Relaxed structures from a DFT study of these cases:
- Al on Ga's site with added H near the interface of amorphous SiO2 on β-Ga2O3(-201)
- Al on Ga's site near the interface of amorphous SiO2 on β-Ga2O3(-201)

They can include metastable forms and reference structures, such as a clean host or a free molecule. Learned potentials proposed many of the starting structures, and made any amorphous part.

A periodic cell (Ga60HO156Si33, charge -1), relaxed in r2SCAN:
250
Lattice="10.5862 0 0 0.3246 10.5813 0 0 0 27.0751" pbc="T T T"
Ga 4.105 6.841 0.308
Ga 8 0.598 0.369
Ga 10.277 2.89 0.641
Ga 1.782 4.753 0.686
O 9.796 1.105 0.812
O 3.534 5.16 0.831
O 5.835 7.182 0.884
O 8.054 9.396 0.87
O 8.989 6.546 1.027
O 1.441 3.021 1.115
O 2.074 0.325 1.21
O 10.772 8.886 1.233
Ga 6.382 8.848 1.327
O 6.94 1.651 1.386
O 6.305 4.477 1.444
O 3.034 8.006 1.363
O 4.123 2.379 1.471
O 9.073 3.874 1.542
O 5.134 10.118 1.5
O 0.843 5.984 1.648
Ga 4.576 4.083 2.223
Ga 9.05 8.453 2.243
Ga 0.171 0.074 2.261
Ga 5.324 1.212 2.341
Ga 7.452 3.238 2.296
Ga 6.596 6.108 2.311
Ga 2.489 2.093 2.415
Ga 1.483 7.541 2.424
Ga 3.537 9.606 2.42
Ga 9.706 5.464 2.521
O 7.224 7.992 2.95
O 9.542 10.048 3.226
O 0.802 1.518 3.301
O 1.713 9.31 3.306
O 5.794 2.871 3.448
O 2.993 3.678 3.397
O 7.972 5.329 3.424
O 5.096 5.676 3.374
O 10.076 7.284 3.381
O 3.501 0.739 3.455
O 6.393 0.077 3.589
O 8.56 2.264 3.603
O 4.57 8.517 3.635
O 0.155 4.37 3.695
O 2.342 6.519 3.759
Ga 8.055 0.595 4.147
Ga 10.241 2.679 4.19
Ga 1.857 4.813 4.24
Ga 4.062 6.866 4.26
Ga 6.223 9.033 4.25
Ga 1.525 9.423 5.209
Ga 3.428 0.916 5.319
Ga 5.615 3.071 5.273
Ga 7.778 5.254 5.274
Ga 9.947 7.319 5.258
O 5.123 1.383 5.833
O 7.316 3.57 5.794
O 1.042 7.758 5.822
O 3.209 9.807 5.787
O 9.482 5.645 5.853
O 8.725 8.507 5.907
O 0.053 0.041 5.999
O 7.925 0.732 5.999
O 6.576 6.422 6.013
O 2.269 2.129 6.08
O 10.113 2.816 6.051
O 4.449 4.247 6.08
O 1.682 4.912 6.092
O 3.846 7.016 6.094
O 6 9.146 6.051
Ga 8.331 2.476 7.013
Ga 9.368 10.034 7.016
Ga 6.104 0.356 7.139
Ga 0.701 1.552 7.092
Ga 2.907 3.655 7.123
Ga 10.513 4.558 7.099
Ga 5.057 5.79 7.115
Ga 2.074 6.667 7.08
Ga 7.204 7.945 7.09
Ga 4.219 8.778 7.079
O 6.781 1.973 8.011
O 7.66 9.653 7.98
O 4.772 10.36 7.99
O 9.502 1.235 8.072
O 1.108 3.319 8.139
O 8.962 3.964 8.139
O 3.264 5.411 8.104
O 0.528 6.095 8.125
O 5.436 7.555 8.089
O 2.676 8.195 8.104
O 10.42 8.95 8.216
O 1.704 0.491 8.336
O 6.092 4.714 8.329
O 8.25 6.81 8.26
O 3.929 2.602 8.389
Ga 9.92 7.3 8.828
Ga 7.777 5.149 8.889
Ga 1.508 9.392 8.859
Ga 3.393 0.925 8.994
Ga 5.618 3.039 8.979
H 5.97 0.536 9.483
Ga 9.324 1.342 9.924
Ga 0.941 3.44 10.013
Ga 3.101 5.554 9.955
Ga 5.275 7.713 9.966
Ga 7.276 9.994 9.968
O 4.802 5.988 10.416
O 7 8.171 10.363
O 9.089 10.258 10.369
O 0.407 1.782 10.551
O 2.618 3.899 10.589
O 9.794 7.346 10.685
O 1.302 9.448 10.696
O 3.194 1.145 10.817
O 7.637 5.199 10.763
O 2.022 6.801 10.767
O 4.22 8.957 10.759
O 5.609 3.183 10.856
O 10.358 4.612 10.893
O 8.317 2.302 11.282
Ga 7.938 7.105 11.611
Ga 10.161 9.205 11.587
O 6.229 0.068 11.656
Ga 5.709 4.95 11.739
Ga 0.476 6.217 11.688
Ga 2.706 8.382 11.768
Ga 1.465 0.706 11.862
Ga 8.782 4.161 11.941
Ga 3.515 2.822 11.99
Ga 6.396 1.927 12.245
Ga 4.636 10.457 12.229
O 6.316 6.513 12.54
O 8.61 8.692 12.522
O 10.357 0.19 12.619
O 2.867 10.021 12.735
O 4.185 4.452 12.799
O 0.671 7.873 12.822
Ga 9.136 1.454 12.94
O 4.668 1.665 12.917
O 1.889 2.328 12.892
O 8.943 5.956 12.915
O 1.415 5.185 13.002
O 3.675 7.322 13.047
O 6.938 3.653 13.217
Ga 7.307 9.744 13.247
O 9.677 3.162 13.338
O 7.548 0.906 13.62
Ga 3.096 5.718 13.572
O 5.536 9.42 13.598
Ga 0.835 3.569 13.719
Ga 5.466 7.597 13.841
Si 8.395 6.556 14.414
O 7.322 7.744 14.5
Si 0.53 7.888 14.454
Si 6.985 3.857 14.872
O 0.863 9.381 14.938
O 9.759 7.215 15.037
O 1.642 6.869 15.061
O 7.839 5.208 15.166
O 0.712 4.191 15.442
O 5.484 3.989 15.516
O 4.792 7.129 15.482
O 7.65 2.59 15.638
O 3.107 5.134 15.639
O 9.279 0.396 15.661
Si 1.479 5.498 15.936
Si 0.495 10.427 16.102
O 1.164 1.123 16.309
Si 8.097 1.244 16.399
O 3.233 2.78 16.441
Si 4.156 4.101 16.403
Si 4.832 8.006 16.788
O 6.841 0.338 16.895
O 3.894 9.36 16.851
O 6.363 8.455 17.158
Si 2.12 1.993 17.308
O 0.936 5.93 17.374
O 0.538 9.521 17.435
O 8.882 1.669 17.752
O 4.445 4.584 17.933
Si 6.743 9.776 17.991
O 4.226 7.165 18.062
O 3.019 1.048 18.24
O 8.115 4.138 18.181
O 1.282 2.938 18.335
Si 3.81 10.101 18.301
O 9.128 6.434 18.71
Si 4.853 5.9 18.82
O 6.458 6.102 18.8
Si 10.75 6.268 18.754
O 5.364 10.123 18.836
Si 8.435 2.715 18.868
Si 1.007 9.191 18.942
O 7.994 9.509 19.004
Si 7.892 5.458 19.093
O 2.591 9.431 19.166
O 0.751 7.646 19.313
O 7.047 2.229 19.569
Si 0.602 3.439 19.728
O 0.517 5.052 19.744
O 10.559 10.09 19.83
O 9.697 2.823 19.875
Si 9.005 9.793 20.242
O 4.306 5.861 20.344
O 7.88 4.974 20.64
Si 6.944 1.557 21.048
O 8.11 0.458 21.079
O 1.397 3.058 21.061
O 5.497 0.878 21.285
O 9.095 8.557 21.293
O 3.316 10.291 21.715
Si 4.395 5.575 21.949
Si 7.301 4.344 22.02
O 7.338 2.724 22.093
Si 4.138 0.821 22.159
O 3.546 2.304 22.166
O 5.734 4.701 22.19
Si 2.334 3.338 22.34
O 3.027 4.797 22.36
O 0.882 8.797 22.525
Si 9.818 8.667 22.746
Si 2.165 9.781 22.807
O 4.527 6.872 22.914
O 8.276 4.922 23.161
O 1.195 0.588 23.292
O 9.273 10.023 23.469
O 9.316 7.358 23.561
O 4.548 0.517 23.691
O 1.469 3.097 23.715
O 3.07 9.181 24.001
Si 8.278 6.222 24.124
O 6.739 6.636 24.256
Si 0.928 1.721 24.391
Si 5.228 7.179 24.38
O 5.536 8.763 24.632
Si 4.405 9.887 24.635
O 9.936 1.599 24.736
Si 8.999 0.242 24.875
O 7.683 0.724 25.644
O 8.742 5.791 25.59
O 4.282 6.68 25.574
O 1.688 1.429 25.804
O 9.927 9.677 25.87
O 4.086 10.46 26.114
O 0.256 7.22 26.272
O 1.804 9.381 26.297
Si 2.265 0.164 26.661
O 0.149 4.62 26.686
Si 0.379 8.771 26.665
Si 9.817 6.031 26.752

A periodic cell (Ga60HO156Si33, charge -1), relaxed in r2SCAN:
250
Lattice="10.5862 0 0 0.3246 10.5813 0 0 0 27.0751" pbc="T T T"
Ga 4.112 6.837 0.314
Ga 8.002 0.586 0.377
Ga 10.272 2.88 0.644
Ga 1.775 4.751 0.686
O 9.797 1.093 0.815
O 3.53 5.153 0.812
O 5.841 7.171 0.893
O 8.058 9.382 0.874
O 8.984 6.539 1.04
O 1.443 3.009 1.088
O 2.076 0.314 1.203
O 10.779 8.879 1.239
Ga 6.388 8.835 1.346
O 6.944 1.639 1.393
O 6.306 4.465 1.44
O 3.039 7.994 1.377
O 4.13 2.364 1.457
O 9.072 3.863 1.547
O 5.138 10.104 1.504
O 0.838 5.979 1.652
Ga 4.575 4.071 2.209
Ga 9.053 8.436 2.243
Ga 0.174 0.056 2.264
Ga 5.327 1.2 2.342
Ga 7.451 3.231 2.307
Ga 6.599 6.09 2.319
Ga 2.489 2.079 2.388
Ga 1.488 7.526 2.439
Ga 3.544 9.591 2.426
Ga 9.704 5.448 2.539
O 7.229 7.976 2.964
O 9.547 10.029 3.233
O 0.808 1.504 3.288
O 1.724 9.296 3.321
O 3.495 0.726 3.44
O 5.792 2.86 3.443
O 2.989 3.662 3.372
O 7.965 5.291 3.434
O 5.085 5.665 3.361
O 10.07 7.276 3.393
O 6.396 0.056 3.596
O 8.558 2.249 3.61
O 0.167 4.347 3.688
O 4.576 8.51 3.655
O 2.344 6.499 3.766
Ga 8.058 0.579 4.149
Ga 10.247 2.658 4.185
Ga 1.869 4.787 4.249
Ga 4.064 6.853 4.264
Ga 6.23 9.012 4.274
Ga 1.552 9.408 5.228
Ga 3.41 0.926 5.292
Ga 5.591 3.069 5.267
Ga 7.776 5.223 5.298
Ga 9.942 7.318 5.27
O 5.104 1.373 5.803
O 7.293 3.535 5.821
O 9.487 5.636 5.822
O 1.042 7.749 5.826
O 3.234 9.818 5.818
O 0.073 0.012 6.026
O 7.934 0.674 6.005
O 10.129 2.767 6.035
O 4.408 4.257 6.021
O 6.571 6.44 5.96
O 8.724 8.479 5.996
O 2.284 2.133 6.092
O 1.684 4.9 6.095
O 3.844 7.028 6.096
O 6.028 9.154 6.082
Ga 8.308 2.437 7.047
Ga 9.387 10.019 7.04
Ga 6.084 0.317 7.074
Ga 0.711 1.555 7.091
Ga 10.535 4.544 7.063
Ga 5.038 5.795 7.063
Ga 2.071 6.662 7.091
Ga 7.208 7.871 7.14
Ga 4.226 8.802 7.127
Ga 2.939 3.648 7.157
O 6.746 1.8 8.024
O 9.012 3.967 8.028
O 9.498 1.213 8.092
O 3.252 5.421 8.109
O 0.527 6.082 8.113
O 5.435 7.568 8.086
O 2.667 8.205 8.098
O 7.622 9.638 8.076
O 4.847 10.353 8.101
O 1.136 3.302 8.152
O 1.72 0.491 8.327
O 6.022 4.784 8.257
O 8.204 6.707 8.325
O 10.392 8.922 8.251
O 4.019 2.635 8.406
Ga 9.883 7.238 8.82
Ga 1.493 9.397 8.847
Ga 3.41 0.981 8.965
Ga 5.766 3.079 9.028
Ga 7.735 4.954 8.971
H 7.379 3.358 9.566
Ga 9.304 1.382 9.938
Ga 5.266 7.683 9.947
Ga 7.406 9.85 9.937
Ga 0.933 3.445 10.024
Ga 3.125 5.536 9.96
O 6.973 8.13 10.426
O 9.129 10.279 10.409
O 4.802 5.997 10.5
O 0.381 1.798 10.582
O 2.597 3.914 10.623
O 9.806 7.331 10.684
O 4.179 8.938 10.674
O 1.298 9.443 10.683
O 5.972 0.411 10.822
O 3.146 1.164 10.783
O 2.018 6.785 10.753
O 5.432 3.249 10.947
O 10.315 4.588 10.92
O 7.628 5.272 10.878
O 8.3 2.279 11.357
Ga 7.959 7.062 11.622
Ga 10.204 9.196 11.596
Ga 0.473 6.199 11.664
Ga 2.675 8.397 11.714
Ga 5.713 4.961 11.845
Ga 1.483 0.734 11.893
Ga 6.396 1.858 12.037
Ga 3.597 2.826 11.97
Ga 8.744 4.166 12.031
Ga 4.649 10.47 11.955
O 8.64 8.669 12.476
O 10.379 0.182 12.652
O 6.345 6.507 12.686
O 2.919 10.021 12.679
O 4.739 1.568 12.843
O 0.683 7.877 12.825
O 1.945 2.333 12.906
O 4.175 4.453 12.904
Ga 9.117 1.419 12.951
O 1.378 5.184 13.005
O 8.966 5.979 12.989
O 3.614 7.333 13.006
O 6.968 3.713 13.22
O 5.688 9.396 13.189
O 7.474 0.758 13.416
O 9.684 3.121 13.384
Ga 3.05 5.727 13.557
Ga 7.468 9.526 13.558
Ga 0.853 3.546 13.718
Ga 5.342 7.671 13.717
Si 8.406 6.612 14.449
Si 0.555 7.894 14.454
O 7.384 7.889 14.572
Si 6.987 3.904 14.866
O 0.885 9.389 14.949
O 1.663 6.86 15.046
O 9.779 7.258 15.074
O 7.791 5.292 15.21
O 0.768 4.184 15.448
O 4.803 7.271 15.407
O 9.254 0.399 15.625
O 7.661 2.585 15.558
O 5.503 3.996 15.552
O 3.143 5.183 15.716
Si 1.507 5.503 15.952
Si 0.488 10.451 16.086
O 1.137 1.162 16.289
Si 8.097 1.278 16.386
O 3.24 2.79 16.443
Si 4.169 4.108 16.432
Si 4.829 8.055 16.769
O 6.842 0.369 16.886
O 3.887 9.402 16.853
O 6.353 8.499 17.172
Si 2.097 2.027 17.293
O 0.918 5.96 17.364
O 0.516 9.574 17.437
O 8.89 1.716 17.722
O 4.467 4.57 17.969
O 4.221 7.155 17.997
Si 6.733 9.822 18.002
O 2.968 1.073 18.245
O 8.075 4.155 18.174
O 1.266 2.983 18.317
Si 3.791 10.138 18.304
Si 10.735 6.295 18.743
O 9.113 6.45 18.69
Si 4.846 5.921 18.813
O 6.449 6.145 18.808
O 5.349 10.178 18.832
Si 8.424 2.738 18.858
Si 0.992 9.223 18.938
O 7.982 9.559 19.015
Si 7.877 5.481 19.087
O 2.582 9.44 19.16
O 0.725 7.678 19.298
O 7.05 2.215 19.557
Si 0.592 3.472 19.718
O 0.504 5.085 19.738
O 10.553 10.121 19.835
O 9.687 2.853 19.858
O 4.285 5.918 20.332
Si 9.003 9.82 20.256
O 7.882 4.993 20.631
O 8.117 0.48 21.103
Si 6.943 1.57 21.051
O 1.38 3.085 21.051
O 5.502 0.88 21.29
O 9.093 8.572 21.291
O 3.321 10.294 21.703
Si 4.383 5.603 21.934
Si 7.293 4.369 22.011
Si 4.132 0.835 22.15
O 3.54 2.318 22.119
O 7.324 2.75 22.081
O 5.726 4.731 22.158
Si 2.331 3.35 22.325
O 3.022 4.81 22.342
O 0.885 8.799 22.513
Si 9.822 8.672 22.746
Si 2.164 9.789 22.795
O 4.516 6.889 22.911
O 8.267 4.936 23.157
O 1.186 0.6 23.259
O 9.282 10.024 23.474
O 9.319 7.36 23.555
O 4.519 0.556 23.693
O 1.483 3.096 23.707
O 3.064 9.202 23.996
Si 8.275 6.233 24.126
O 6.736 6.651 24.246
Si 0.937 1.718 24.379
Si 5.228 7.202 24.37
O 5.543 8.79 24.585
Si 4.404 9.904 24.625
O 9.945 1.601 24.735
Si 9.011 0.243 24.882
O 7.693 0.719 25.649
O 8.732 5.802 25.593
O 4.29 6.719 25.575
O 1.703 1.403 25.782
O 9.944 9.679 25.872
O 4.098 10.446 26.116
O 0.248 7.215 26.278
O 1.818 9.357 26.3
Si 2.273 0.146 26.656
O 10.723 4.618 26.687
Si 0.387 8.763 26.671
Si 9.809 6.027 26.761

A periodic cell (Ga60HO156Si33, net moment 1 μB), relaxed in r2SCAN:
250
Lattice="10.5862 0 0 0.3246 10.5813 0 0 0 27.0751" pbc="T T T"
Ga 4.102 6.834 0.298
Ga 7.996 0.588 0.372
Ga 10.267 2.885 0.636
Ga 1.766 4.758 0.679
O 9.787 1.101 0.831
O 3.519 5.159 0.836
O 5.827 7.169 0.896
O 8.049 9.386 0.883
O 8.977 6.537 1.046
O 1.43 3.025 1.116
O 2.068 0.328 1.215
Ga 6.376 8.836 1.323
O 10.769 8.876 1.25
O 6.948 1.635 1.415
O 3.037 7.997 1.37
O 4.122 2.372 1.469
O 6.3 4.47 1.455
O 5.132 10.108 1.508
O 9.077 3.855 1.575
O 0.839 5.97 1.681
Ga 4.565 4.081 2.21
Ga 9.041 8.437 2.249
Ga 0.162 0.068 2.268
Ga 5.318 1.205 2.336
Ga 7.446 3.234 2.308
Ga 6.586 6.101 2.325
Ga 2.48 2.084 2.398
Ga 1.486 7.539 2.419
Ga 3.53 9.6 2.413
Ga 9.7 5.454 2.535
O 7.207 7.985 2.969
O 9.531 10.036 3.237
O 0.793 1.516 3.307
O 1.716 9.302 3.315
O 2.992 3.665 3.394
O 7.958 5.3 3.446
O 5.084 5.668 3.386
O 10.045 7.272 3.41
O 3.488 0.736 3.456
O 5.789 2.865 3.457
O 6.363 0.079 3.617
O 8.535 2.267 3.657
O 0.14 4.374 3.736
O 4.546 8.526 3.665
O 2.33 6.527 3.776
Ga 8.037 0.58 4.132
Ga 10.234 2.673 4.191
Ga 1.86 4.81 4.217
Ga 4.053 6.864 4.264
Ga 6.202 9.028 4.26
Ga 1.546 9.405 5.213
Ga 3.4 0.927 5.303
Ga 5.588 3.068 5.266
Ga 7.765 5.221 5.288
Ga 9.935 7.313 5.28
O 1.033 7.752 5.843
O 3.218 9.824 5.841
O 5.086 1.393 5.869
O 7.282 3.548 5.874
O 9.456 5.638 5.897
O 0.054 0.028 5.971
O 7.873 0.678 6.006
O 6.572 6.41 6.016
O 8.718 8.501 5.974
O 2.243 2.136 6.082
O 10.071 2.833 6.071
O 4.432 4.245 6.074
O 1.701 4.905 6.082
O 3.843 7.023 6.106
O 6.006 9.156 6.08
Ga 8.28 2.355 6.974
Ga 10.586 4.554 7.024
Ga 9.399 10.018 7.026
Ga 6.074 0.339 7.126
Ga 0.691 1.533 7.086
Ga 2.906 3.648 7.13
Ga 5.035 5.786 7.094
Ga 2.087 6.672 7.094
Ga 7.19 7.929 7.095
Ga 4.224 8.794 7.127
O 9.507 1.184 8.015
O 6.775 1.869 8.134
O 3.266 5.399 8.12
O 0.533 6.067 8.107
O 5.444 7.534 8.096
O 2.679 8.195 8.118
O 7.614 9.671 8.073
O 4.848 10.34 8.123
O 1.067 3.309 8.163
O 8.893 4.01 8.193
O 10.415 8.928 8.237
O 1.706 0.474 8.324
O 6.071 4.703 8.308
O 8.25 6.82 8.27
O 3.923 2.593 8.384
Ga 9.946 7.261 8.84
Ga 1.503 9.386 8.874
Ga 3.376 0.928 8.998
Ga 5.604 3.036 8.986
H 9.241 3.479 8.97
Ga 7.652 5.259 8.979
Ga 9.337 1.42 9.938
Ga 3.125 5.507 9.983
Ga 5.262 7.673 9.967
Ga 7.454 9.822 9.955
Ga 0.945 3.378 10.078
O 6.999 8.081 10.387
O 9.174 10.286 10.39
O 4.824 5.957 10.469
O 0.459 1.705 10.629
O 2.63 3.858 10.621
O 9.804 7.29 10.689
O 4.171 8.916 10.682
O 1.307 9.394 10.704
O 5.986 0.354 10.827
O 3.176 1.135 10.81
O 5.617 3.234 10.84
O 7.645 5.205 10.824
O 2.014 6.75 10.759
O 10.333 4.548 10.963
O 8.275 2.279 11.422
Ga 7.966 7.053 11.641
Ga 10.207 9.195 11.61
Ga 0.483 6.168 11.699
Ga 2.676 8.361 11.74
Ga 5.732 4.922 11.837
Ga 1.484 0.695 11.959
Ga 6.43 1.816 12.003
Ga 3.554 2.79 12.026
Ga 4.664 10.447 11.958
Ga 8.752 4.121 12.071
O 8.628 8.668 12.455
O 6.349 6.497 12.633
O 10.371 0.149 12.693
O 2.938 9.989 12.703
O 4.771 1.581 12.81
O 0.686 7.855 12.833
O 4.191 4.417 12.856
Ga 9.115 1.39 13.012
O 1.949 2.301 12.97
O 1.41 5.145 13.026
O 8.955 5.956 12.982
O 3.634 7.277 12.995
O 6.968 3.753 13.218
O 5.692 9.372 13.185
O 7.464 0.729 13.438
O 9.698 3.09 13.426
Ga 3.08 5.683 13.602
Ga 7.469 9.506 13.578
Ga 5.355 7.645 13.715
Ga 0.856 3.529 13.776
Si 8.416 6.588 14.461
Si 0.563 7.891 14.467
O 7.381 7.854 14.552
Si 6.986 3.9 14.871
O 0.886 9.385 14.957
O 1.668 6.861 15.058
O 9.783 7.247 15.069
O 7.804 5.278 15.225
O 4.806 7.254 15.401
O 7.654 2.573 15.544
O 5.497 3.994 15.539
O 0.75 4.196 15.485
O 9.258 0.403 15.616
O 3.145 5.166 15.674
Si 1.509 5.51 15.97
Si 0.486 10.448 16.098
O 1.139 1.157 16.295
Si 8.096 1.273 16.387
O 3.23 2.791 16.436
Si 4.169 4.099 16.429
Si 4.833 8.049 16.761
O 3.889 9.394 16.842
O 6.845 0.359 16.88
O 6.36 8.492 17.15
Si 2.1 2.02 17.303
O 0.953 5.973 17.389
O 0.503 9.567 17.443
O 8.893 1.716 17.715
O 4.457 4.575 17.958
O 4.223 7.152 17.989
Si 6.737 9.808 17.997
O 2.988 1.068 18.237
O 8.077 4.15 18.169
O 1.272 2.973 18.327
Si 3.795 10.127 18.298
O 9.121 6.44 18.688
Si 4.848 5.922 18.811
O 6.451 6.138 18.798
Si 10.743 6.293 18.763
O 5.352 10.155 18.826
Si 8.426 2.734 18.858
Si 0.987 9.222 18.948
O 7.987 9.546 19.008
Si 7.879 5.476 19.084
O 2.579 9.441 19.152
O 0.722 7.68 19.319
O 7.05 2.208 19.548
Si 0.594 3.463 19.728
O 0.51 5.076 19.749
O 10.548 10.123 19.841
O 9.687 2.846 19.859
O 4.284 5.918 20.329
Si 8.996 9.815 20.258
O 7.877 4.989 20.628
Si 6.929 1.568 21.042
O 8.095 0.468 21.103
O 1.384 3.069 21.058
O 5.479 0.893 21.273
O 9.089 8.569 21.294
O 3.303 10.301 21.714
Si 4.376 5.604 21.933
Si 7.284 4.365 22.006
O 7.313 2.747 22.073
Si 4.126 0.833 22.157
O 3.533 2.315 22.17
O 5.719 4.735 22.158
Si 2.323 3.352 22.337
O 3.014 4.812 22.339
O 0.875 8.803 22.526
Si 9.813 8.67 22.749
Si 2.154 9.792 22.808
O 4.505 6.892 22.912
O 8.258 4.933 23.155
O 1.178 0.598 23.29
O 9.27 10.022 23.481
O 9.309 7.361 23.563
O 4.545 0.524 23.687
O 1.46 3.108 23.716
O 3.056 9.2 24.008
Si 8.262 6.232 24.118
O 6.724 6.649 24.247
Si 0.916 1.731 24.388
Si 5.213 7.189 24.375
O 5.52 8.77 24.646
Si 4.396 9.901 24.636
O 9.924 1.608 24.745
Si 8.993 0.247 24.881
O 8.716 5.802 25.592
O 4.273 6.675 25.57
O 7.674 0.723 25.654
O 1.669 1.431 25.808
O 9.922 9.689 25.89
O 4.077 10.475 26.117
O 0.239 7.219 26.291
O 1.8 9.375 26.314
Si 2.254 0.168 26.658
O 10.71 4.624 26.699
Si 0.371 8.772 26.674
Si 9.79 6.033 26.753
